compound	system	method	remark	result
anatase cell of 16 TiO2 units with 1 N and 1 F occupying O positions	stress-free orthorhombic cell (Pmm2), most stable ordering examined, axes of the anatase prototype with a ≤ b	GGA-PBEsol	not checked against measurements	unit-cell edge length a 3.770 Å; unit cell parameter b 3.788 Å; c 9.550 Å; V per formula unit 34.10 Å3
wurtzite GaN alloyed with Be and Hf at 25% and 25% of the cation sites, respectively	zero external stress, random alloy modelled by one Ga24Be12Hf12N48 SQS	LDA	not checked against measurements	unit-cell edge length a 3.196 Å; lattice parameter c 4.937 Å